C<sub>7</sub>H<sub>8</sub>ClCuN<sub>3</sub>O<sub>2</sub> in P-1
functional: r2SCAN+rVV10
dE_g/dP: -7.9 meV/GPa
computed derivative of the band gap with respect to ln V: 0.15 eV
computed slope of the minimum direct gap vs. ln(V/V<sub>0</sub>): 0.12 eV
d ln M/d ln V: 0.06
bulk modulus B: 18.4 GPa

Cu<sub>2</sub>O in Fd-3m
functional: r2SCAN
dE_g/dP: 25.4 meV/GPa
computed derivative of the band gap with respect to ln V: -1.49 eV
computed slope of the minimum direct gap vs. ln(V/V<sub>0</sub>): -1.49 eV
bulk modulus B: 58.7 GPa
experimental value: Cu2O (Pn-3m): bulk modulus 105 GPa

Na<sub>2</sub>VSO<sub>4</sub>F<sub>3</sub> in P-1
functional: r2SCAN+U
dE_g/dP: -22.2 meV/GPa
computed derivative of the band gap with respect to ln V: 1.15 eV
computed slope of the minimum direct gap vs. ln(V/V<sub>0</sub>): 0.16 eV
d ln M/d ln V: 0.06
bulk modulus B: 51.9 GPa

Ba<sub>8</sub>As<sub>3</sub>P<sub>2</sub> in P2/m
functional: r2SCAN+rVV10
dE_g/dP: 110 meV/GPa
computed derivative of the band gap with respect to ln V: -2.27 eV
computed slope of the minimum direct gap vs. ln(V/V<sub>0</sub>): 0.34 eV
d ln M/d ln V: -0.01
bulk modulus B: 20.6 GPa

VMn<sub>2</sub>SbO<sub>6</sub> in P2<sub>1</sub>/c
functional: r2SCAN+U
dE_g/dP: -4.4 meV/GPa
computed derivative of the band gap with respect to ln V: 0.82 eV
computed slope of the minimum direct gap vs. ln(V/V<sub>0</sub>): 0.84 eV
d ln M/d ln V: 0.12
bulk modulus B: 186 GPa

CrCoO<sub>4</sub> in Cmcm
functional: r2SCAN+U
dE_g/dP: -19.3 meV/GPa
computed derivative of the band gap with respect to ln V: 1.41 eV
computed slope of the minimum direct gap vs. ln(V/V<sub>0</sub>): 1.42 eV
d ln M/d ln V: 0.08
bulk modulus B: 73.1 GPa

defect chalcopyrite Ga<sub>2</sub>MgSe<sub>4</sub>
functional: r2SCAN+rVV10
dE_g/dP: 75.2 meV/GPa
computed derivative of the band gap with respect to ln V: -3.03 eV
computed slope of the minimum direct gap vs. ln(V/V<sub>0</sub>): -3.28 eV
bulk modulus B: 40.3 GPa

KNOF<sub>2</sub> in Pnma
functional: r2SCAN
dE_g/dP: 8.9 meV/GPa
computed derivative of the band gap with respect to ln V: -0.16 eV
computed slope of the minimum direct gap vs. ln(V/V<sub>0</sub>): -0.05 eV
bulk modulus B: 17.6 GPa

paramelaconite (Cu<sub>4</sub>O<sub>3</sub>)
functional: r2SCAN
dE_g/dP: 7.5 meV/GPa
computed derivative of the band gap with respect to ln V: -0.99 eV
computed slope of the minimum direct gap vs. ln(V/V<sub>0</sub>): -1.02 eV
d ln M/d ln V: 0.06
bulk modulus B: 132 GPa

C<sub>12</sub>H<sub>18</sub>N<sub>8</sub>O<sub>6</sub> in P-1
functional: r2SCAN+rVV10
dE_g/dP: -79.4 meV/GPa
computed derivative of the band gap with respect to ln V: 1.16 eV
computed slope of the minimum direct gap vs. ln(V/V<sub>0</sub>): 1.03 eV
bulk modulus B: 14.6 GPa

Li<sub>2</sub>C<sub>2</sub>O<sub>2</sub>N<sub>8</sub>·4H<sub>2</sub>O in P-1
functional: r2SCAN+rVV10
dE_g/dP: -10.1 meV/GPa
computed derivative of the band gap with respect to ln V: 0.25 eV
computed slope of the minimum direct gap vs. ln(V/V<sub>0</sub>): -0.28 eV
bulk modulus B: 24.5 GPa

PdZnMgF<sub>6</sub> in P-31c
functional: r2SCAN
dE_g/dP: 5.6 meV/GPa
computed derivative of the band gap with respect to ln V: -0.53 eV
computed slope of the minimum direct gap vs. ln(V/V<sub>0</sub>): -0.49 eV
d ln M/d ln V: -0.01
bulk modulus B: 95.1 GPa

C<sub>13</sub>H<sub>16</sub>N<sub>2</sub>O<sub>2</sub>S in P-1
functional: r2SCAN+rVV10
dE_g/dP: -19.3 meV/GPa
computed derivative of the band gap with respect to ln V: 0.22 eV
computed slope of the minimum direct gap vs. ln(V/V<sub>0</sub>): 0.21 eV
bulk modulus B: 11.3 GPa

PdGdKO<sub>3</sub> in C2/m
functional: r2SCAN
dE_g/dP: 9.8 meV/GPa
computed derivative of the band gap with respect to ln V: -0.71 eV
computed slope of the minimum direct gap vs. ln(V/V<sub>0</sub>): -0.81 eV
d ln M/d ln V: 0.01
bulk modulus B: 72.8 GPa

V<sub>3</sub>BaO<sub>8</sub> in P2<sub>1</sub>/m
functional: r2SCAN+U
dE_g/dP: -15.7 meV/GPa
computed derivative of the band gap with respect to ln V: 1.07 eV
computed slope of the minimum direct gap vs. ln(V/V<sub>0</sub>): 1.57 eV
d ln M/d ln V: 0.21
bulk modulus B: 68.0 GPa

C<sub>5</sub>H<sub>16</sub>NO<sub>5</sub>P in P-1
functional: r2SCAN+rVV10
dE_g/dP: 208 meV/GPa
computed derivative of the band gap with respect to ln V: -2.76 eV
bulk modulus B: 13.2 GPa

GaAgSeS in Cc
functional: r2SCAN
dE_g/dP: 55.4 meV/GPa
computed derivative of the band gap with respect to ln V: -3.34 eV
computed slope of the minimum direct gap vs. ln(V/V<sub>0</sub>): -3.34 eV
bulk modulus B: 60.2 GPa

C20H24CoN14O4 in P-1
functional: r2SCAN+rVV10
dE_g/dP: -10.0 meV/GPa
computed derivative of the band gap with respect to ln V: 0.13 eV
computed slope of the minimum direct gap vs. ln(V/V<sub>0</sub>): 0.06 eV
bulk modulus B: 13.1 GPa

Tm2OS2 in P21/c
functional: r2SCAN
remark: 4f levels left out
dE_g/dP: -17.0 meV/GPa
computed derivative of the band gap with respect to ln V: 1.75 eV
computed slope of the minimum direct gap vs. ln(V/V<sub>0</sub>): 2.28 eV
bulk modulus B: 103 GPa

C<sub>11</sub>H<sub>9</sub>ClN<sub>2</sub>O<sub>2</sub> in P-1
functional: r2SCAN+rVV10
dE_g/dP: -45.9 meV/GPa
computed derivative of the band gap with respect to ln V: 0.53 eV
computed slope of the minimum direct gap vs. ln(V/V<sub>0</sub>): 0.40 eV
bulk modulus B: 11.7 GPa

Rh<sub>3</sub>FeZn<sub>2</sub>O<sub>8</sub> in R-3m
functional: r2SCAN+U
dE_g/dP: -1.4 meV/GPa
computed derivative of the band gap with respect to ln V: 0.26 eV
computed slope of the minimum direct gap vs. ln(V/V<sub>0</sub>): -2.09 eV
d ln M/d ln V: 0.05
bulk modulus B: 195 GPa

DyKP<sub>4</sub>O<sub>12</sub> in C2/c
functional: r2SCAN
remark: 4f levels left out
dE_g/dP: 126 meV/GPa
computed derivative of the band gap with respect to ln V: -4.71 eV
computed slope of the minimum direct gap vs. ln(V/V<sub>0</sub>): -4.56 eV
bulk modulus B: 37.3 GPa

HgRbSbSe<sub>3</sub> in P2<sub>1</sub>/c
functional: r2SCAN+rVV10
dE_g/dP: -23.2 meV/GPa
computed derivative of the band gap with respect to ln V: 0.44 eV
computed slope of the minimum direct gap vs. ln(V/V<sub>0</sub>): -0.29 eV
bulk modulus B: 18.8 GPa

Ga<sub>2</sub>BaSi<sub>2</sub>O<sub>8</sub> in C2/c
functional: r2SCAN
dE_g/dP: 45.3 meV/GPa
computed derivative of the band gap with respect to ln V: -3.75 eV
computed slope of the minimum direct gap vs. ln(V/V<sub>0</sub>): -3.62 eV
bulk modulus B: 82.8 GPa